* one hydrogen atom introduced into the amorphous Ti47N33O20 structure, in one cell, at the highest saddle of the easiest endless path, with nearby atoms O 1.24, N 1.37, Ti 2.08, Ti 2.33 Å away, without zero-point energy: RPBE on rescaled r2SCAN geometries (remark: not checked against measurements; for H in metallic glasses such barriers are mostly above the measured ones; a learned potential made the glass) activation energy for permeation per atom relative to H2 gas 1.36 eV, activation energy of the diffusion coefficient 1.61 eV
* one sulfur atom introduced into the amorphous TiN structure, avg. over cells, w/o ZPE: RPBE on rescaled r2SCAN geometries (remark: not checked against measurements; an unconverged hop may be higher; one hop may have a higher saddle; for H in metallic glasses such barriers are mostly above the measured ones; a learned potential made the glass) activation energy of permeability (per atom, from triplet-state S2 gas) 2.09 eV
* one hydrogen atom introduced into the amorphous W64B20N16 structure, ZPE-uncorrected, 1.79, 1.81 and 1.83 Å from nearby tungsten atoms, at the highest TS of one cell's lowest-barrier percolating path: r²SCAN (remark: not checked against measurements; for H in metallic glasses such barriers are mostly above the measured ones; a learned potential made the glass) activation energy for permeation per atom relative to H2 gas 0.84 eV, activation energy of the diffusion coefficient 0.86 eV
* one chlorine atom introduced into the amorphous W4N structure, in one cell, at the highest saddle of the easiest endless path, with nearby atoms W 2.33, W 2.39, W 2.47, W 2.52, N 2.60, W 2.71, W 2.97 Å away, without zero-point energy: RPBE on rescaled r2SCAN geometries (remark: not checked against measurements; an unconverged hop may be higher; for H in metallic glasses such barriers are mostly above the measured ones; a learned potential made the glass) activation energy for permeation per atom relative to Cl2 gas 4.41 eV
* an extra S atom in amorphous Ti37Al27C36, in one cell, at the highest saddle of the easiest endless path, with nearby atoms Al 2.39, Al 2.41, Ti 2.45, Ti 2.45, Ti 2.55, Al 2.74 Å away, without zero-point energy: r²SCAN (remark: not checked against measurements; for H in metallic glasses such barriers are mostly above the measured ones; a learned potential made the glass) activation energy of permeability (per atom, from triplet-state S2 gas) 0.06 eV